DFT results

Q: What does r2SCAN+rVV10//rev-vdW-DF2 give for RhF6 (g) + 3 HCOOH (g) = Rh (s) + 3 CO2 (g) + 6 HF (g) (remark: this method missed its lab check, putting depositions too far uphill)?
A: The electronic reaction energy is -7.09 eV, the reaction free energy with each gas at 1 bar (200 °C) is -10.43 eV, the reaction free energy with each gas at 1 bar (300 °C) is -11.08 eV and the reaction free energy with each gas at 1 bar (400 °C) is -11.74 eV.

Q: What does optB88-vdW//rev-vdW-DF2 give for the reaction Ru(MeCp)2(g) + 12 HCOOH(g) → Ru(s) + 24 CO(g) + 19 H2(g) (remark: this method missed its lab check, putting depositions too far uphill)?
A: The electronic reaction energy is 27.41 eV, the reaction free energy with each gas at 1 bar (200 °C) is 2.48 eV, the reaction free energy with each gas at 1 bar (300 °C) is -1.68 eV and the reaction free energy with each gas at 1 bar (400 °C) is -5.87 eV.

Task: estimate the r2SCAN+rVV10//rev-vdW-DF2 result for the deposition of Mo(s) from MoI4(g) and 4/3 NH3(g), releasing 2/3 N2(g) and 4 HI(g) (remark: this method missed its lab check, putting depositions too far uphill).
Answer: electronic reaction energy 2.68 eV, reaction free energy with each gas at 1 bar (200 °C) 0.81 eV, reaction free energy with each gas at 1 bar (300 °C) 0.52 eV and reaction free energy with each gas at 1 bar (400 °C) 0.24 eV

Q: What does rev-vdW-DF2 give for the reaction 27/2 NiSi(s) + NiCp(NO)(g) → 29/4 Ni2Si(s) + 1/4 Si3N4(s) + 1/2 SiO2(s) + 5 SiC(s) + 5/2 H2(g) (remark: this method missed its lab check, putting depositions too far uphill)?
A: The electronic reaction energy is -8.32 eV, the reaction free energy with each gas at 1 bar (200 °C) is -9.11 eV, the reaction free energy with each gas at 1 bar (300 °C) is -9.18 eV and the reaction free energy with each gas at 1 bar (400 °C) is -9.25 eV.